DFT results

r2SCAN with semicore states run on amorphous In-Ga-Zn-O (In:Ga:Zn = 10:1:1), O atom (bonded to 3 In and 1 Zn at 1.89 to 2.27 Å), pristine, quenched model 3 (remark: such values missed their lab check; a learned potential made the glass) finished: ¹⁷O C_Q = 1.15 MHz